## Ta(NH2)Cl4* → TaCl4* + NH2* on the N-terminated ε-TaN(10-11) surface
RPBE//rev-vdW-DF2 results
remark: a bond is so stretched that an adsorbate may be little more than its pieces
activation barrier from the adsorbed reactant: 0.12 eV

## CaF2 (Fm-3m), Na on Ca's site, in its lowest form at each charge
r2SCAN results
remark: not checked against measurements
isotropic principal value of the elastic dipole (positive if it expands the crystal) (charge -1, Fermi level at the valence band top): 2.0 eV

## Zn and Ti co-doped wurtzite GaN (8.33% and 8.33% of cation sites, respectively), (0001) film at -2% biaxial strain, one quasi-random Ga40Zn4Ti4N48 cell
PBEsol results
remark: not checked against measurements
lattice constant a: 3.135 Å
lattice constant c: 5.245 Å

## adsorbed H atom on CH3-precovered Mo(110), CH3 precoverage 7.1 × 10¹⁴ cm⁻², 1.12 nm² cell
RPBE//rev-vdW-DF2 results
remark: the same calculation in rev-vdW-DF2 missed its lab check on clean surfaces
formation energy (against H2(g)): -0.41 eV
change in adsorption energy from the clean surface (positive if weaker): 0.17 eV

## β-Si3N4(0001) with 6.0 NH2 and 6.0 NH per nm², band of the symmetric N-C stretch of CH3 bonded to N (mixed with the rock of CH3 bonded to N; 2 modes per cell) at the reacting site after the step N-H* + SiMe2(NMe2)2 → N-SiMe(NMe2)2* + CH4, 1.5 nm² cell
r²SCAN+rVV10 results
remark: such values missed their lab check in r2SCAN+rVV10; the product may have lower forms
harmonic wavenumber (intensity-weighted mean): 997 cm-1
harmonic wavenumber with D in place of H: 848 cm-1

## a-In–Ga–Zn–O with cation ratio In:Ga:Zn = 1:3:2, Zn atom (neighbours O at 1.92, 1.96, 2.03 and 2.49 Å; nearest metal Ga at 2.82 Å; 1.78 Å from the defect) at an O vacancy (charge +1; the missing O was bonded to 1 In, 1 Ga and 2 Zn; nearest metals Ga at 1.6 Å, Zn at 1.8 Å, In at 2.6 Å, Zn at 2.8 Å and Ga at 3.4 Å)
LAK on r²SCAN geometries results
remark: not checked against measurements; a learned potential made the glass; the isotropic part lacks core polarization; this form is never the stable one in HSE06
isotropic ⁶⁷Zn hyperfine coupling: 70.1 MHz
principal ⁶⁷Zn hyperfine value (smallest in size): 63.9 MHz
principal ⁶⁷Zn hyperfine value (middle in size): 65.6 MHz
principal ⁶⁷Zn hyperfine value (largest in size): 80.9 MHz

## monoanion [SbF2(OH)4]⁻ in water solution, octahedral, singlet
ωB97M-V/SMD//B3LYP-D4 with no outer waters results
intrinsic atomic orbital charge on Sb: 2.48 e
mean intrinsic atomic orbital charge per F ligand: -0.67 e
mean intrinsic atomic orbital charge per hydroxide ligand: -0.54 e
intrinsic atomic orbital charge on the most positive H: 0.403 e

## monoclinic Ga2O3, Ar_i
DD-RSH-CAM results
remark: the carriers may be the host's own; a lower state may be missing; the guest may have taken a host atom's site; the host's gap may be too wide; this method missed its lab check
transition level above valence band (+2/0): 3.35 eV
transition level below conduction band (+2/0): 2.39 eV

## otherwise bare Si(001)-(2×1) with one C atom immediately beneath the site, reaction BH2* → BH* + H* (decomposition of an adsorbed fragment; the group's H moves to a surface Si atom that is three or more bonds from its site, and its B atom bonds to a surface Si atom that is two bonds from its site) at the two atoms of one dimer (Si-BH2 and Si-H), 2.36 nm² cell
HSE06-D3(BJ)//r²SCAN+rVV10 results
remark: not checked against measurements; the surface rearranged as it relaxed
reaction energy: -0.16 eV

## bare (111)-oriented copper surface, I atom (bonded to 3 Cu of the surface; one of 4 alike) of reacted SnI4 (split into I2Sn (on Cu) and 2 × I (on Cu)), coverage 1.14 per nm²
r²SCAN on r²SCAN+rVV10 geometries results
remark: other products may be lower
Bader charge of I (ground state): -0.35 e
Bader charge of I (with the core hole, counting its charge): 0.03 e
adsorbate's gain of Bader electrons with the core hole (which overstates the charge transfer): 0.76
range of the initial-state I 3d5/2 shifts over the like atoms (highest less lowest): 0.21 eV

## bare RuAl(110), C atom (bonded to 3 H and C; 3.3 Å above the adsorbate-free surface's top heavy atom; one of 3 alike) of intact adsorbed Si(OEt)4, coverage 1.00 per nm²
RPBE ΔSCF on r²SCAN+rVV10 geometries results
remark: not checked against measurements; at best metastable, as a reacted form is lower
core-level C 1s binding-energy shift (relative to C bonded to 3 H and C in gaseous Si(OEt)4, after adding the adsorbate-free surface's work function): -1.00 eV

## the reaction 3/2 MoSi2(s) + MoF6(g) → 1/2 Mo5Si3(s) + 3/2 SiF4(g)
r²SCAN+rVV10//rev-vdW-DF2 results
remark: this method missed its lab check, putting depositions too far uphill
electronic reaction energy: -5.92 eV
reaction free energy with each gas at 1 bar (200 °C): -6.27 eV
reaction free energy with each gas at 1 bar (300 °C): -6.35 eV
reaction free energy with each gas at 1 bar (400 °C): -6.42 eV

## loss of one H atom from adsorbed CH3NH to the Ru(0001) surface, leaving CH2NH* and H*
harmonic transition-state theory on r²SCAN+rVV10//rev-vdW-DF2 results
remark: the same calculation in rev-vdW-DF2 missed its lab check on barriers
log10 of the forward rate constant in s⁻¹ (200 °C): 8.6
log10 of the forward rate constant in s⁻¹ (300 °C): 9.3
log10 of the forward rate constant in s⁻¹ (400 °C): 9.8
log10 of the backward rate constant in s⁻¹ (300 °C, per site at unit coverages): 6.3

## the gas-phase ion-pair formation e⁻ + BOBr → BO⁻ + Br⁺ + e⁻
r²SCAN-D4//ωB97X-D3(BJ) results
remark: not checked against measurements
thermochemical threshold energy at 0 K: 13.84 eV

## Si(100)-(2×1):H with H–Si–Si–H dimers, Cl atom (in Cl3Hf; bonded to Hf; one of 3 alike) of the adsorbed product of the step Si-H* + HfCl4 → Si-HfCl3* + HCl, coverage 0.85 per nm²
r²SCAN ΔSCF on r²SCAN+rVV10 geometries results
remark: its lab check passed, but had no case like this; the product may have lower forms; less sure, as electrons probably drifted into a level that the hole pulls down
core-level Cl 2p3/2 binding energy (from the vacuum level of the adsorbate-free surface, calibrated to one measured line): 204.42 eV

## gaseous GaCl(OH2), name: aquachlorogallium
ωB97M-V without VV10//ωB97X-D3(BJ) results
dipole moment: 3.29 D

## clean surface of amorphous InGaZnO4, etch step *Ga + *OH + HCl(g) → *Ga-Cl + H2O(g) (HCl turning OH into H2O, with its Cl going to Ga; once the site has reacted with 1 HCl), 1.16 nm² cell
rev-vdW-DF2//r²SCAN+rVV10 results
remark: not checked against measurements; one patch of a glass that a learned potential made; other bonds change too
reaction energy (from the separated reactants to the separated products, at the best site found): -0.62 eV

## the gas-phase reaction Nb(CH3O)5 → Nb(CH3O)3(HCHO) + CH3OH
ωB97M-V//PBE0-D3(BJ) results
remark: not checked against measurements
reaction enthalpy at 298 K: 155.7 kJ/mol

## gas-phase reaction GaH2(OMe) → GaH + MeOH
PBE0-D3(BJ) results
remark: not checked against measurements
reaction enthalpy at 298 K: 126.7 kJ/mol
reaction entropy at 298 K and 1 bar: 135 J/(mol K)

## α-quartz SiO2, v_O-Mg_Si pair, charge 0, atom: Mg with 3 O at 1.82 to 1.84 Å, part of the defect
r2SCAN results
Bader charge of Mg (ground state): 1.67 e

## GaAs (F-43m) with Be on 3.7% of the Ga sites (8.1×10²⁰ cm⁻³), periodic array of neutral dopants, at the undoped r2SCAN lattice, no spin-orbit coupling
TASK on r²SCAN geometries results
remark: not checked against measurements
shift of the valence band edge on doping (aligned at the host's cores): 0.060 eV
spectral weight kept by the valence band edge: 99 %
share of the valence band edge on Be: 0.6 %
shift of the conduction band edge on doping (aligned at the host's cores): 0.083 eV
spectral weight kept by the conduction band edge: 96 %
share of the conduction band edge on Be: 0.3 %

## CoSi2 (Fm-3m), isolated [110] wire in vacuum, 1.01 nm in diameter,, 24 atoms per repeat, as Co8Si16, 300 K, current along the wire
r2SCAN results
remark: not checked against measurements; magnetic here, unlike the bulk, perhaps spuriously; another spin state competes; the k-mesh may miscount a channel
ballistic conductance (Fermi level shifted by -0.2 eV): 6.21 G₀
ballistic conductance (Fermi level shifted by -0.1 eV): 5.09 G₀
ballistic conductance (Fermi level shifted by +0.1 eV): 5.66 G₀
ballistic conductance (Fermi level shifted by +0.2 eV): 4.90 G₀

## free pair of neutral beryllium and phosphorus atoms, lowest electronic state found, head-on collision, by centre-of-mass energy
scalar-relativistic PBE0 results
remark: not checked against measurements
distance of closest approach (at 1 eV): 1.500 Å
distance of closest approach (at 3 eV): 1.401 Å
distance of closest approach (at 10 eV): 1.188 Å
distance of closest approach (at 30 eV): 0.919 Å
distance of closest approach (at 100 eV): 0.626 Å
distance of closest approach (at 300 eV): 0.4288 Å

## gas-phase proton-transfer reaction MoO2F2 + HCl → MoO2ClF + HF
transition-state theory with Eckart tunneling on PBE0-D3(BJ)//ωB97X-D3(BJ) results
remark: the same calculation in ωB97M-V missed its lab check on rates
log10 of the rate constant in cm³ molecule⁻¹ s⁻¹ (100 °C, high-pressure limit): -18.1
log10 of the rate constant in cm³ molecule⁻¹ s⁻¹ (200 °C, high-pressure limit): -17.1
log10 of the rate constant in cm³ molecule⁻¹ s⁻¹ (300 °C, high-pressure limit): -16.4
log10 of the rate constant in cm³ molecule⁻¹ s⁻¹ (400 °C, high-pressure limit): -15.9

## an O vacancy near the interface of Al2O3 on Ge(001), 0.4 Å into the amorphous Al2O3 from interface 1, the upper (001) face of Ge against Al2O3, total charge +1, reaction: H in the O vacancy → the vacancy + H on a nearby anion
r2SCAN results
remark: one path at one site in one model; an end point may not be fully relaxed; may include a change elsewhere in the stack; the products have a lower arrangement; not checked against measurements
reverse barrier: 1.27 eV
reaction energy (final less initial state): 0.81 eV

## monoclinic ZrO2, Al_Zr, charge 0, spin 1/2, about C1 symmetry, nucleus: Zr with 7 O at 2.04 to 2.30 Å, 4.77 Å from the atom with the most spin
HSE06 results
remark: a lower, rearranged state exists
quadrupole coupling eQVzz/h of ⁹¹Zr: -28.4 MHz
field-gradient asymmetry η: 0.47
net spin on the atom (in its Voronoi cell): 0.001 electrons

## interstitial F in amorphous In-Ga-Zn oxide (In:Ga:Zn = 2:1:3), at a site where it rests at charge -1 as a fluoride ion, with F bonded to Zn at 1.97 Å, Zn at 2.05 Å, Zn at 2.45 Å, Fermi level at the conduction band minimum, against ½F2
DD-PBE0 results
remark: a learned potential made the glass; not checked against measurements; one site in one model
formation energy (charge -1): -3.27 eV

## electron-induced loss of a singly charged hydrogen cation from gas-phase SiH2BrI leaving neutral SiHBrI and 2 free electrons
B2GP-PLYP-D3(BJ)//ωB97X-D3(BJ) results
remark: not checked against measurements
thermochemical threshold energy at 0 K: 17.21 eV

## reaction Al(C2H5)2(acac)* → Al(C2H5)(acac)* + C2H5* on Al/Sc-terminated Al3Sc(111), acac: acetylacetonate
optB88-vdW//rev-vdW-DF2 results
remark: the same calculation in rev-vdW-DF2 missed its lab check
activation barrier from the adsorbed reactant: 1.10 eV
energy of the transition state relative to the gas-phase reactant: -0.45 eV

## the reaction COOH* → CO2* + H* on Ir(211)
optB88-vdW//rev-vdW-DF2 results
remark: the same calculation in rev-vdW-DF2 missed its lab check
activation barrier from the adsorbed reactant: 1.05 eV

## TS3 for Si–O bond cleavage in SiF3-OSiH3 (SiO2 cluster model) by aqueous H2PO4⁻, 3 further explicit waters, etchant at 1 mol/L, associative path; at this point: 2 H transfers
B3LYP-D4/C-PCM results
Si-O distance (bond to the leaving group): 1.790 Å
magnitude of the imaginary frequency: 626 cm-1

## anatase (TiO2)_8 containing 1 substitutional Hf at Ti positions, (101) film at -2% biaxial strain, space group Cm, the ideal anatase cell's axes, single domain at 0 K and fixed strain
LDA results
remark: the same calculation in r2SCAN+rVV10 missed its lab check
lowest principal static permittivity: 21.7
middle principal static permittivity: 38.9
highest principal static permittivity: 62.3